Calculated properties

[r2SCAN+rVV10] α-cristobalite SiO2(101) with 4.9 single silanols per nm², band of the skeletal bend at N bonded to two C, Hf and Mg (mixed with the Hf-N stretch of N bonded to two C, Hf and Mg; one mode per cell) at the reacting site after the step Mg-O-H* + Hf(NMe2)4 → Mg-O-Hf(NMe2)3* + HNMe2 (earlier: MgCp2 binds at O-H and loses Cp as CpH, then H2O replaces the grafted group's Cp with OH, releasing CpH), 1.6 nm² cell (remark: such values missed their lab check in r2SCAN+rVV10; the product may have lower forms): ω_harm = 496 cm-1, harmonic band position after H → D exchange = 441 cm-1
[r2SCAN+rVV10] hydroxylated α-Al2O3(0001), with 15.3 bridging OH per nm², band of the bend of OH bonded to two Al and Hf (the higher in wavenumber of 2 such; 2 modes per cell) at the reacting site after the step O-H* + HfBr4 → O-HfBr3* + HBr, 1.4 nm² cell (remark: such values missed their lab check in r2SCAN+rVV10; the product may have lower forms): intensity-weighted centroid of the harmonic frequencies = 1110 cm-1, harmonic band position after H → D exchange = 827 cm-1
[GGA-PBEsol] β-Si3N4(0001) with 6.0 F and 6.0 NH per nm², band of the N-H stretch of weakly hydrogen-bonded NH bonded to two Si (9 modes per cell), lateral cell size 1.5 nm² (remark: such values missed their lab check in r2SCAN+rVV10): intensity-weighted centroid of the harmonic frequencies = 3450 cm-1
[r²SCAN] GaN (gallium mononitride), Ga-site Fe next to Ga-site Si, charge 0, C1 symmetry, local vibrational mode: the 8th highest of 8, in a phonon gap (remark: its lab check passed, but had no case like this): harmonic vibrational wavenumber = 382 cm-1, harmonic LVM frequency ω with ³⁰Si instead of ²⁸Si as the defect Si atom = 377 cm-1